Formula, System, Method, Remark, IIR per cell (E ⊥ surface) [km/mol]
bare p(2x2) Si(100) slab with buckled Si–Si dimers, "band of the Si-Cl stretch of Cl bonded to Si (2 modes per cell) at the reacting site after the step HfCl3* → HfCl2* + Cl* (earlier: HfCl4 dissociates at its bond to Cl), 1.2 nm² surface cell", rev-vdW-DF2, not checked against measurements; the product may have lower forms, 28